DFT results

When MnNi9Ga2 in P4/mmm is calculated with DFT-r2SCAN, the density is 9.00 g/cm³, the energy above competing phases is 6 meV/atom, the cohesive energy is 4.48 eV/atom and the states at Fermi level is 0.57 per eV per atom.
We ran DFT-r2SCAN on Zr3GeSi (100) in Cmmm and found that its surface energy is 2.16 J/m².
When tetragonal ZrOS in P4/nmm is calculated with DFT-r2SCAN, the formation energy is -2.78 eV per atom.
We ran DFT-r2SCAN on Am2CoAl4Ge2 (001) in I4/mmm and found that its work function is 2.74 eV.